Simulation summary

compound, symmetry, system, theory, remark, result
hexagonal Fe3Ni2Y, "P6/mmm, No. 191", "neutral point defect Y_Fe, 36-atom cell, from the pure elements", r²SCAN+rVV10, -, defect formation energy 1.73 eV
hexagonal HfNi6Zn, "P-6m2, No. 187", -, HSE06, -, net magnetization 0.22 μ_B/atom
rhombohedral As4Ir4Se3Te, "R3, No. 146", -, SCAN0, -, median ħω of optical transitions 5.509 eV
cubic Ag4GeSb3, "Pm-3m, No. 221", -, vdW-DF-C09, -, D(E) averaged from about 0.4 eV below to about 0.4 eV above E_F 0.492 states/eV per atom
orthorhombic Ba2GaSe (001), "Cmcm, No. 63", 9.0 Å film, r²SCAN, -, average nearest-neighbour interatomic distance 3.019 Å; extent of the slab's atomic coordinates along the surface normal 7.438 Å; shortest interatomic distance 2.412 Å
Sc3Cu3SiGe2, P-62m, "(10-10) surface, 22.2 Å film", GGA-PBEsol, -, E_vac − E_F 3.24 eV
tetragonal Ni2Ta3 (110), "I4/mmm, No. 139", 8.9 Å film, HSEsol, -, D(E) averaged from about 0.2 eV below to about 0.2 eV above E_F 0.706 states/eV per atom
rhombohedral ordered InP0.375As0.625, "R3m, No. 160", -, r²SCAN0, -, calculated largest energy gap near the Fermi level 1.518 eV; calculated energy gap between occupied and unoccupied states 1.518 eV
rhombohedral niobium disulfide, "R3m, No. 160", "nanosheet, 4 layers", r²SCAN+D3(BJ), -, average nearest-neighbour interatomic distance 2.472 Å; distance between the outermost atomic planes 20.76 Å; mean interlayer distance 5.899 Å
trigonal KP2RbZn2, "P-3m1, No. 164", -, GGA-PBEsol, -, B_0 40 GPa
tetragonal BeS2Zn (110), "I-42d, No. 122", 7.2 Å film, r²SCAN, -, conduction band minimum below the vacuum level 2.90 eV
rhombohedral AgW6 (10-10), "R-3, No. 148", 3.4 Å film, optB88-vdW, -, D(E) averaged from about 0.2 eV below to about 0.2 eV above E_F 1.016 states/eV per atom
tetragonal InNi5P, "P4/mmm, No. 123", "neutral point defect V_Ni (12-fold site), 28-atom cell", r²SCAN, -, D(E) averaged from about 0.4 eV below to about 0.4 eV above E_F 0.416 states/eV per atom
BaCa3Zn4Sn4, C2/m, -, GGA-PBEsol, -, mean atomic volume 25.2 Å³ per atom
orthorhombic Ag11CuSbSn3, "Pmm2, No. 25", "neutral point defect V_Ag (site 2 of 6), 32-atom cell, from the pure elements", HSE06, doubtful: it includes the strain energy of another functional's geometry, defect formation energy 0.29 eV
orthorhombic Al3CoCu2Hf2Zr (010), "Amm2, No. 38", 11.1 Å film, HSE06, doubtful: it includes the strain energy of another functional's geometry, surface energy 2.05 J/m2
monoclinic RhRuTe4, "P2_1/c, No. 14", "neutral point defect V_Te (next to 2 Rh, 1 Ru and 1 Te), 24-atom cell", r²SCAN, -, mean outward displacement of first-shell atoms from the defect site -0.005 Å; maximum host-atom displacement 0.321 Å
tetragonal AgLa5Mg4, "P4/mmm, No. 123", "point defect Cu_Ag, 1 in 4", r²SCAN+D3(BJ)-ATM, doubtful: it includes the strain energy of another functional's geometry, energy of substitution 0.41 eV
rhombohedral N3Y4 (11-20), "R-3m, No. 166", 3.5 Å film, HSE06, -, calculated bandgap energy 0.00 eV
monoclinic Br6Hg3Se2Zr (001), "P2_1/c, No. 14", 20.3 Å film, GGA-PBEsol, -, VBM depth below vacuum 5.88 eV
cubic nickel germanate, "Fd-3m, No. 227", "point defect Pd_Ni, 1 in 8", r²SCAN+rVV10, doubtful, cell spin magnetic moment 16 μB
21R-SiC, R3m, "Mg substituting for Si (site 3 of 7), 14.3% Mg", r²SCAN, -, unit-cell edge length a 3.079 Å; lattice parameter c 55.56 Å; mean distance between the dopant and its 4 nearest neighbours 2.191 Å; atomic volume change ΔΩ/Ω_0 5.106 %
monoclinic HfNb2Te6, "C2/m, No. 12", -, vdW-DF3-opt1, doubtful: it includes the strain energy of another functional's geometry, heat of formation -0.54 eV atom⁻¹
orthorhombic Al2NiSr, "Cmcm, No. 63", -, PET-OMat-S (machine-learned potential), -, lowest Γ-point phonon frequency excluding acoustic modes (imaginary reported as negative) 79.42 cm⁻¹